DFT results

Within r²SCAN+SOC, Pt2AuLi3 intermetallic (No. 123) (3 GPa) is found to have a calculated bandgap of 0.0 eV.
NaMg4PAs2 (No. 123) was studied in DFT (PBEsol), where its calculated direct band gap equals 0.901 eV.